Calculated properties

* Hf2ZrSe3Te3 (#156), Ti_Hf center (site 2 of 2), substituted fraction x = 1/8: PBE+D3(BJ) DOS near EF (about ±0.4 eV) 0.256 states/eV per atom
* ordered Ge0.125Si0.875 (#146): r2SCAN meta-GGA DOS near EF (about ±0.4 eV) 0.092 states/eV per atom
* W3GeSi5 (#42), neutral O_i center, cell size N_atoms = 27: GGA-PBEsol DOS near EF (about ±0.4 eV) 0.203 states/eV per atom
* NbSi2 (P3112), Mo substituting for Nb, 1 in 9: optB88-vdW DOS near EF (about ±0.4 eV) 0.314 states/eV per atom
* Ba3Au2 (R-3), neutral C interstitial, 30-atom cell: r2SCAN meta-GGA DOS near EF (about ±0.4 eV) 0.779 states/eV per atom
* ZrPtGe2 (#31), neutral Zr_i center, cell size N_atoms = 32: r2SCAN meta-GGA DOS near EF (about ±0.4 eV) 0.389 states/eV per atom
* MoN (P63/mmc), neutral Mo vacancy (site 1 of 2), 32-atom cell: DFT-LDA DOS near EF (about ±0.4 eV) 0.384 states/eV per atom
* Ge7C (#156), neutral V_Ge center (site 3 of 7), cell size N_atoms = 32: GGA-PBEsol DOS near EF (about ±0.4 eV) 0.243 states/eV per atom
* Sr2TiNbO6 (I4/m): vdW-DF-cx DOS near EF (about ±0.4 eV) 0.215 states/eV per atom
* Hf4Nb2CN5 (#164): PBE+SOC DOS near EF (about ±0.4 eV) 0.245 states/eV per atom
* Be2YN2Br (P-6m2): GGA-PBE (remark: doubtful) DOS near EF (about ±0.4 eV) 0.281 states/eV per atom
* Cu3Ga (#194), neutral Cu_Ga center, cell size N_atoms = 24: r2SCAN meta-GGA (remark: doubtful) DOS near EF (about ±0.4 eV) 0.298 states/eV per atom
* VSe, (11-20) film, about 7 Å thick, with S for the outermost Se: r2SCAN meta-GGA DOS near EF (about ±0.4 eV) 0.631 states/eV per atom, spin polarization near EF 41.59 %, maximum atom-resolved spin moment 2.397 μB
* TiHfCN (R3m), O substituting for N, 14.3% O: optB88-vdW DOS near EF (about ±0.4 eV) 0.313 states/eV per atom
* Hf2Mo2CN (#65), B_N center, substituted fraction x = 1/4: DFT-LDA DOS near EF (about ±0.4 eV) 0.602 states/eV per atom
* MnCo4Ni3 (#115): GGA-PBEsol DOS near EF (about ±0.4 eV) 1.121 states/eV per atom, spin polarization near EF -29.77 %, maximum atom-resolved spin moment 3.024 μB
* L12 YPt3 (Pm-3m), neutral Pt-on-Y antisite, 32-atom cell: LAK (remark: doubtful) DOS near EF (about ±0.4 eV) 0.722 states/eV per atom
* CoNiO3 (#148), neutral Li_i center, cell size N_atoms = 40: GGA-PBEsol DOS near EF (about ±0.4 eV) 0.508 states/eV per atom, spin polarization near EF 44.75 %, total magnetization of the cell 8.995 μB, maximum atom-resolved spin moment 0.857 μB
* ordered Si0.5Ge0.25Sn0.25 (#156), neutral Si_Ge center, cell size N_atoms = 36: GGA-PBEsol DOS near EF (about ±0.4 eV) 0.086 states/eV per atom
* Sc4CuAgAl2 (#123): GGA-PBEsol DOS near EF (about ±0.4 eV) 0.806 states/eV per atom
* ZrNbN2 (#51), neutral C_i center, cell size N_atoms = 32: revTPSS DOS near EF (about ±0.4 eV) 0.356 states/eV per atom
* MoSi2C3 (#156): GGA-PBE DOS near EF (about ±0.4 eV) 0.341 states/eV per atom, Hill-averaged shear modulus GH 125.0 GPa, Hill Young's modulus EH 313.5 GPa, elastic tensor component C11 413.5 GPa, elastic tensor component C12 122.1 GPa, elastic tensor component C13 96.97 GPa
* NbSi3C4 (#156): GFN1-xTB (tight binding) DOS near EF (about ±0.4 eV) 0.447 states/eV per atom
* HfNbCN (#123), neutral V_Hf center, biaxially strained by +1.5% in the (001) plane (ordered-cell indices), supercell of 32 atoms: GGA-PBEsol DOS near EF (about ±0.4 eV) 0.336 states/eV per atom
* GaNi2Al (Fm-3m): TPSS DOS near EF (about ±0.4 eV) 0.460 states/eV per atom
* InGa2As2Bi (#156), Sn_Bi center, substituted fraction x = 1/4: GGA-PBEsol (remark: doubtful) DOS near EF (about ±0.4 eV) 0.164 states/eV per atom
* CaRh2 (Fd-3m), neutral Rh vacancy, 24-atom cell: WC DOS near EF (about ±0.4 eV) 0.947 states/eV per atom
* Ti4NbC2N3 (#160), O_N center (site 1 of 3), doped with 16.7% oxygen: GGA-PBEsol DOS near EF (about ±0.4 eV) 0.397 states/eV per atom
* TaMoS4 (#187), Re_Mo center, substituted fraction x = 1/4: optB88-vdW DOS near EF (about ±0.4 eV) 0.428 states/eV per atom
* Si4CGe3 (#38): GFN1-xTB (tight binding) DOS near EF (about ±0.4 eV) 0.192 states/eV per atom
* LiFeP (#129), neutral V_P center, cell size N_atoms = 24: GGA-PBEsol DOS near EF (about ±0.4 eV) 0.541 states/eV per atom, spin polarization near EF -29.16 %, total magnetization of the cell 5.741 μB, maximum atom-resolved spin moment 1.587 μB
* ordered Pb4C3Sn0.5Ge0.5 (#216): r2SCAN meta-GGA DOS near EF (about ±0.4 eV) 0.275 states/eV per atom